non-crystalline SiO2 with 4.1 surface OH groups per square nanometer, pentakis(dimethylamido)tantalum adsorbed on a full inhibitor layer of acetic acid (bound by AcOH + OH* → C2H3O2* + H2O; 3.4 per nm²), surface cell area 1.45 nm² by rev-vdW-DF2//r2SCAN+rVV10 (remark: not checked against measurements; one patch of a glass that a learned potential made; the slab has a lower form) => molecular adsorption energy (negative if bound) -0.59 eV
amorphous Si3N4 with 4.3×10¹⁴ cm⁻² NH2 and 4.3×10¹⁴ cm⁻² NH, tris(dimethylamino)(methyl)silane adsorbed, surface cell area 1.16 nm² by r2SCAN+rVV10 (remark: not checked against measurements; one patch of a glass that a learned potential made; the slab has a lower form) => molecular adsorption energy (negative if bound) -0.81 eV
bare W(110), MoCl5 adsorbed on a full inhibitor layer of 1,2-ethanedithiol (bound by ethanedithiol → C2H4* + 2 S* + H2; 2.0 per nm²), 1.48 nm² cell by optB88-vdW//r2SCAN+rVV10 (remark: not checked against measurements) => molecular adsorption energy (negative if bound) -1.31 eV
clean Cu(111) surface, acetylacetone (enol) adsorbed, surface cell area 0.88 nm² by RPBE//r2SCAN+rVV10 (remark: not checked against measurements) => molecular adsorption energy (negative if bound) 0.59 eV
clean Ru(0001) surface, tetrakis(dimethylamido)hafnium adsorbed on a full inhibitor layer of butanal (bound by butanal → C4H7O* + ½ H2; 3.8 per nm²), surface cell area 1.57 nm² by rev-vdW-DF2//r2SCAN+rVV10 (remark: not checked against measurements) => molecular adsorption energy (negative if bound) -0.64 eV